{"compound": "BaLaNi2P2", "space_group": "P-3m1", "system": "on the lattice of BaLaNi2As2", "method": "HSE06", "density of electronic states g(E) within roughly 0.2 eV on either side of the Fermi level [states/eV per atom]": 0.263}